Calculated properties

GaN [P6₃mc], Mn diffusing interstitially, wurtzite, doubly positive, unpaired electrons: 5 by r2SCAN => energy barrier for migration within the (0 0 1) plane 1.43 eV, migration barrier ΔEm in all three dimensions (upper limit) 1.47 eV